{"formula": "Zr4V3CrGe4", "sg": "C2/m", "xc": "r2SCAN", "remark": "doubtful: the cell and its end members may not have kept one structure", "energy of mixing from ZrVGe and ZrCrGe in the I4/mmm structure [meV/atom]": -12.52}